Computed values

We ran GGA-PBEsol on BaAg2Al (P63/mmc) (remark: without LO-TO splitting) and found that its highest zone-center phonon frequency is 261 cm⁻¹.